Computed values

non-crystalline In–Ga–Zn oxide with [In]:[Ga]:[Zn] = 5:1:6, In atom (bonded to 6 O; to 5 O without the defect; 3.92 Å from the defect) at an O vacancy holding two H (charge 0; as two H on metals; the missing O was bonded to 1 In and 2 Zn; nearest metals Zn at 1.9 Å, In at 2.1 Å, Zn at 2.1 Å, Zn at 2.8 Å and Zn at 3.0 Å)
functional: LAK on r2SCAN geometries
remark: such values missed their lab check, which had only other elements; a learned potential made the glass; includes a lasting rearrangement of the glass
¹¹⁵In nuclear quadrupole coupling constant (C_Q): -303 MHz

non-crystalline In–Ga–Zn oxide with [In]:[Ga]:[Zn] = 3:1:2, In atom (bonded to 5 O; 3.98 Å from the defect) at an O vacancy holding one H (charge -1; as H on metal; the missing O was bonded to 1 In and 3 Zn; nearest metals Zn at 1.7 Å, Zn at 1.9 Å, In at 2.0 Å, Zn at 2.1 Å and Zn at 3.3 Å)
functional: r2SCAN
remark: such values missed their lab check, which had only other elements; a learned potential made the glass; it may ionize in a larger cell; metals trap two of the electrons, and in HSE06 such forms are almost never as stable as charge +1
¹¹⁵In nuclear quadrupole coupling constant (C_Q): 254 MHz
asymmetry η$_Q$ of the quadrupole coupling tensor: 0.23

non-crystalline In–Ga–Zn oxide with [In]:[Ga]:[Zn] = 1:2:1, In atom (bonded to 5 O; to 6 O without the defect; 2.84 Å from the defect) at an O vacancy holding one H (charge +1; as H on metal; the missing O was bonded to 1 In and 2 Ga; nearest metals Ga at 1.6 Å, Ga at 2.8 Å, In at 2.8 Å, In at 2.9 Å and Zn at 3.2 Å)
functional: HSE06 on r2SCAN geometries
remark: such values missed their lab check, which had only other elements; a learned potential made the glass
¹¹⁵In nuclear quadrupole coupling constant (C_Q): 335 MHz

non-crystalline In–Ga–Zn oxide with [In]:[Ga]:[Zn] = 2:1:2, In atom (bonded to 5 O; 3.11 Å from the defect) at interstitial H (charge +1; as a hydroxyl; nearest metals Zn at 2.5 Å, In at 2.6 Å, In at 2.7 Å, Zn at 2.9 Å and In at 3.1 Å)
functional: r2SCAN
remark: such values missed their lab check, which had only other elements; a learned potential made the glass
¹¹⁵In nuclear quadrupole coupling constant (C_Q): 156 MHz
asymmetry η$_Q$ of the quadrupole coupling tensor: 0.51

a-InZnO (In:Zn = 2:1), In atom (with a share of the trapped electrons; neighbours O at 2.17, 2.22, 2.22, 2.25 and 2.64 Å; nearest metal In at 2.83 Å; 5.46 Å from the defect) at interstitial H (charge -1; as a hydroxyl; nearest metals Zn at 2.4 Å, In at 2.6 Å, In at 2.7 Å, Zn at 2.8 Å and In at 2.9 Å)
functional: HSE06 on r2SCAN geometries
remark: such values missed their lab check, which had only other elements; a learned potential made the glass; it may ionize in a larger cell; metals trap two of the electrons, and in HSE06 such forms are almost never as stable as charge +1; includes a lasting rearrangement of the glass
¹¹⁵In nuclear quadrupole coupling constant (C_Q): 211 MHz
asymmetry η$_Q$ of the quadrupole coupling tensor: 0.84

a-InGaO (In:Ga = 2:1), In atom (bonded to 6 O; 3.89 Å from the defect) at an O vacancy (charge 0; the missing O was bonded to 4 In; nearest metals In at 1.6 Å, In at 2.2 Å, In at 2.2 Å, In at 2.6 Å and In at 3.6 Å)
functional: LAK on r2SCAN geometries
remark: such values missed their lab check, which had only other elements; a learned potential made the glass
¹¹⁵In nuclear quadrupole coupling constant (C_Q): -114 MHz

a-InGaZnO$_4$ model prepared by cooling at 3 K/ps, In atom (bonded to 5 O; 3.70 Å from the defect) at an O vacancy holding one H (charge +1; as H on metal; the missing O was bonded to 2 In and 2 Zn; nearest metals Zn at 1.9 Å, In at 2.0 Å, Zn at 2.3 Å, In at 2.4 Å and Ga at 3.4 Å)
functional: HSE06 on r2SCAN geometries
remark: such values missed their lab check, which had only other elements; a learned potential made the glass
¹¹⁵In nuclear quadrupole coupling constant (C_Q): -269 MHz

non-crystalline In–Ga–Zn oxide with [In]:[Ga]:[Zn] = 1:1:2, In atom (with a share of the trapped electrons; neighbours O at 2.11, 2.14, 2.29 and 2.30 Å; nearest metal Ga at 2.67 Å; 1.62 Å from the defect) at an O vacancy (charge 0; the missing O was bonded to 1 In, 1 Ga and 2 Zn; nearest metals Ga at 1.6 Å, In at 1.6 Å, Zn at 2.7 Å, Zn at 2.9 Å and Ga at 3.1 Å)
functional: LAK on r2SCAN geometries
remark: such values missed their lab check, which had only other elements; a learned potential made the glass
¹¹⁵In nuclear quadrupole coupling constant (C_Q): 191 MHz
asymmetry η$_Q$ of the quadrupole coupling tensor: 0.61

amorphous In-Zn oxide (In:Zn = 1:2), In atom (bonded to 6 O; 3.99 Å from the defect) at an O vacancy holding one H (charge +1; as H on metal; the missing O was bonded to 4 Zn; nearest metals Zn at 1.8 Å, Zn at 1.8 Å, Zn at 2.0 Å, Zn at 2.4 Å and Zn at 3.1 Å)
functional: r2SCAN
remark: such values missed their lab check, which had only other elements; a learned potential made the glass
¹¹⁵In nuclear quadrupole coupling constant (C_Q): 173 MHz
asymmetry η$_Q$ of the quadrupole coupling tensor: 0.60

non-crystalline In–Ga–Zn oxide with [In]:[Ga]:[Zn] = 3:2:1, In atom (bonded to 5 O; to 6 O without the defect; 2.30 Å from the defect) at interstitial H (charge -1; as a hydroxyl; nearest metals Ga at 2.3 Å, In at 2.3 Å, In at 2.6 Å, In at 2.9 Å and Ga at 2.9 Å)
functional: LAK on r2SCAN geometries
remark: such values missed their lab check, which had only other elements; a learned potential made the glass; it may ionize in a larger cell; metals trap two of the electrons, and in HSE06 such forms are almost never as stable as charge +1
¹¹⁵In nuclear quadrupole coupling constant (C_Q): -212 MHz

non-crystalline In–Ga–Zn oxide with [In]:[Ga]:[Zn] = 1:3:2, In atom (bonded to 5 O; 2.78 Å from the defect) at interstitial H (charge +1; as a hydroxyl; nearest metals Zn at 2.5 Å, Zn at 2.5 Å, In at 2.6 Å, In at 2.7 Å and In at 2.8 Å)
functional: HSE06 on r2SCAN geometries
remark: such values missed their lab check, which had only other elements; a learned potential made the glass
¹¹⁵In nuclear quadrupole coupling constant (C_Q): 228 MHz

amorphous In-Ga oxide (In:Ga = 3:1), In atom (bonded to 6 O at 2.14 to 2.30 Å), defect-free, quenched sample 5
functional: r2SCAN with semicore states
remark: such values missed their lab check, which had only other elements; a learned potential made the glass; the sign means little, as η is near 1
¹¹⁵In nuclear quadrupole coupling constant (C_Q): 192 MHz

amorphous In-Zn oxide (In:Zn = 1:3), In atom (bonded to 5 O; to 6 O without the defect; 2.65 Å from the defect) at an O vacancy holding two H (charge +2; as one H on metal and a hydroxyl; the missing O was bonded to 3 In and 1 Zn; nearest metals Zn at 1.7 Å, In at 2.0 Å, In at 2.6 Å, In at 3.0 Å and In at 3.6 Å)
functional: r2SCAN
remark: such values missed their lab check, which had only other elements; a learned potential made the glass; the sign means little, as η is near 1
¹¹⁵In nuclear quadrupole coupling constant (C_Q): 191 MHz
asymmetry η$_Q$ of the quadrupole coupling tensor: 0.90

In$_2$O$_3$ in the amorphous phase, In atom (bonded to 6 O; 3.95 Å from the defect) at an O vacancy (charge +2; the missing O was bonded to 3 In; nearest metals In at 2.2 Å, In at 2.3 Å, In at 2.4 Å, In at 3.1 Å and In at 3.2 Å)
functional: r2SCAN
remark: such values missed their lab check, which had only other elements; a learned potential made the glass
¹¹⁵In nuclear quadrupole coupling constant (C_Q): -200 MHz
asymmetry η$_Q$ of the quadrupole coupling tensor: 0.09

a-InZnO (In:Zn = 5:1), In atom (bonded to 5 O; 2.98 Å from the defect) at an O vacancy holding two H (charge 0; as two H on metals; the missing O was bonded to 2 In and 1 Zn; nearest metals Zn at 1.9 Å, In at 2.2 Å, In at 2.4 Å, Zn at 3.2 Å and In at 3.4 Å)
functional: r2SCAN
remark: such values missed their lab check, which had only other elements; a learned potential made the glass; the structure isn't a minimum in HSE06
¹¹⁵In nuclear quadrupole coupling constant (C_Q): 269 MHz
asymmetry η$_Q$ of the quadrupole coupling tensor: 0.41

non-crystalline In–Ga–Zn oxide with [In]:[Ga]:[Zn] = 2:1:3, In atom (bonded to 5 O at 2.04 to 2.30 Å), quenched sample no. 7, free of defects
functional: r2SCAN with semicore states
remark: such values missed their lab check, which had only other elements; a learned potential made the glass
¹¹⁵In nuclear quadrupole coupling constant (C_Q): 431 MHz

non-crystalline In–Ga–Zn oxide with [In]:[Ga]:[Zn] = 2:3:1, In atom (bonded to 6 O; 3.97 Å from the defect) at an O vacancy with one H 4.2 Å away (charge -1; as H on metal; the missing O was bonded to 2 In and 2 Ga; the metals nearest to the vacant site are In at 1.6 Å, Zn at 1.8 Å, Ga at 1.9 Å, Ga at 3.1 Å and Ga at 3.6 Å)
functional: LAK on r2SCAN geometries
remark: such values missed their lab check, which had only other elements; a learned potential made the glass; it may ionize in a larger cell; metals trap two of the electrons, and in HSE06 such forms are almost never as stable as charge +1
¹¹⁵In nuclear quadrupole coupling constant (C_Q): -215 MHz

non-crystalline In–Ga–Zn oxide with [In]:[Ga]:[Zn] = 3:1:1, In atom (bonded to 5 O at 2.05 to 2.47 Å), quenched sample no. 7, free of defects
functional: LAK on r2SCAN geometries
remark: such values missed their lab check, which had only other elements; a learned potential made the glass
¹¹⁵In nuclear quadrupole coupling constant (C_Q): -323 MHz

non-crystalline In–Ga–Zn oxide with [In]:[Ga]:[Zn] = 4:1:1, In atom (bonded to 6 O; 3.81 Å from the defect) at two interstitial H from a split H2 (charge 0; as one H on metal and a hydroxyl; the metals nearest to either H are In at 1.8 Å, In at 2.6 Å, In at 2.6 Å, In at 2.6 Å and In at 2.7 Å)
functional: LAK on r2SCAN geometries
remark: such values missed their lab check, which had only other elements; a learned potential made the glass
¹¹⁵In nuclear quadrupole coupling constant (C_Q): -113 MHz

non-crystalline In–Ga–Zn oxide with [In]:[Ga]:[Zn] = 10:1:1, In atom (bonded to 6 O; to 5 O without the defect; 2.99 Å from the defect) at interstitial H (charge +1; as a hydroxyl; nearest metals Zn at 2.5 Å, In at 2.8 Å, In at 2.9 Å, In at 3.0 Å and In at 3.0 Å)
functional: HSE06 on r2SCAN geometries
remark: such values missed their lab check, which had only other elements; a learned potential made the glass; the structure isn't a minimum in HSE06; includes a lasting rearrangement of the glass; the sign means little, as η is near 1
¹¹⁵In nuclear quadrupole coupling constant (C_Q): -215 MHz

non-crystalline In–Ga–Zn oxide with [In]:[Ga]:[Zn] = 1:4:1, In atom (bonded to 6 O; to 5 O without the defect; 3.04 Å from the defect) at an O vacancy (charge +2; the missing O was bonded to 2 Ga and 1 Zn; nearest metals Zn at 2.0 Å, Ga at 2.3 Å, Ga at 2.6 Å, In at 3.0 Å and Ga at 3.7 Å)
functional: LAK on r2SCAN geometries
remark: such values missed their lab check, which had only other elements; a learned potential made the glass; includes a lasting rearrangement of the glass
¹¹⁵In nuclear quadrupole coupling constant (C_Q): -344 MHz

a-InZnO (In:Zn = 1:1), In atom (bonded to 5 O; 3.89 Å from the defect) at interstitial H (charge -1; as H on metal; nearest metals In at 1.8 Å, In at 2.7 Å, Zn at 2.9 Å, In at 2.9 Å and Zn at 3.5 Å)
functional: HSE06 on r2SCAN geometries
remark: such values missed their lab check, which had only other elements; a learned potential made the glass; the structure isn't a minimum in HSE06; usually not the lowest form at this charge
¹¹⁵In nuclear quadrupole coupling constant (C_Q): -199 MHz

amorphous In-Ga-Zn oxide (In:Ga:Zn = 4:2:3), In atom (bonded to 5 O; to 6 O without the defect; 2.58 Å from the defect) at an O vacancy (charge +2; the missing O was bonded to 4 In; nearest metals In at 2.3 Å, In at 2.5 Å, In at 2.6 Å, Zn at 3.2 Å and In at 3.4 Å)
functional: LAK on r2SCAN geometries
remark: such values missed their lab check, which had only other elements; a learned potential made the glass
¹¹⁵In nuclear quadrupole coupling constant (C_Q): 266 MHz

non-crystalline In–Ga–Zn oxide with [In]:[Ga]:[Zn] = 2:1:1, In atom (with a share of the trapped electrons; neighbours O at 2.20, 2.20, 2.25, 2.29 and 2.37 Å; nearest metal In at 2.78 Å; 3.38 Å from the defect) at interstitial H (charge -1; as a hydroxyl; nearest metals In at 2.4 Å, Ga at 2.5 Å, In at 2.8 Å, In at 2.8 Å and In at 3.2 Å)
functional: HSE06 on r2SCAN geometries
remark: such values missed their lab check, which had only other elements; a learned potential made the glass; it may ionize in a larger cell; metals trap two of the electrons, and in HSE06 such forms are almost never as stable as charge +1; includes a lasting rearrangement of the glass
¹¹⁵In nuclear quadrupole coupling constant (C_Q): -331 MHz
asymmetry η$_Q$ of the quadrupole coupling tensor: 0.53

non-crystalline In–Ga–Zn oxide with [In]:[Ga]:[Zn] = 5:1:3, In atom (neighbours O at 2.04, 2.11, 2.22 and 2.23 Å; H at 1.84 Å; nearest metal In at 3.14 Å; 1.84 Å from the defect) at an O vacancy with one H 2.5 Å away (charge -1; as H on metal; the missing O was bonded to 2 In, 1 Ga and 1 Zn; the metals nearest to the vacant site are In at 1.8 Å, In at 1.9 Å, In at 2.7 Å, In at 3.3 Å and Ga at 3.6 Å)
functional: HSE06 on r2SCAN geometries
remark: such values missed their lab check, which had only other elements; a learned potential made the glass; it may ionize in a larger cell; metals trap two of the electrons, and in HSE06 such forms are almost never as stable as charge +1
¹¹⁵In nuclear quadrupole coupling constant (C_Q): 285 MHz
asymmetry η$_Q$ of the quadrupole coupling tensor: 0.63

a-InZnO (In:Zn = 1:5), In atom (bonded to 6 O; 3.87 Å from the defect) at interstitial H (charge -1; as H on metal; nearest metals Zn at 1.6 Å, Zn at 1.8 Å, Zn at 2.2 Å, Zn at 3.3 Å and Zn at 3.3 Å)
functional: HSE06 on r2SCAN geometries
remark: such values missed their lab check, which had only other elements; a learned potential made the glass; usually not the lowest form at this charge; includes a lasting rearrangement of the glass
¹¹⁵In nuclear quadrupole coupling constant (C_Q): 113 MHz